{"compound": "Ag2HgSnTe3S", "space_group": "Cm", "method": "r²SCAN+rVV10", "greatest mass of either carrier in any direction [mₑ]": 1.52}